Simulation summary

InN(0001)-2x2 (N adatoms, otherwise H-covered), reaction C2H5* → C2H5(g) (desorption of a radical) at a surface N adatom, adjacent In-H group, surface supercell of 1.30 nm² by RPBE//r2SCAN+rVV10 (remark: not checked against measurements) -> E_desorption 3.28 eV
β2 phase of the otherwise clean InAs(001)-(2×4) surface, reaction C2H5* → C2H5(g) (desorption of a radical) at a surface As atom, a neighbouring As bears nothing, the dimer is a top one, 2.96 nm² cell by rev-vdW-DF2//r2SCAN+rVV10 (remark: not checked against measurements) -> E_desorption 1.54 eV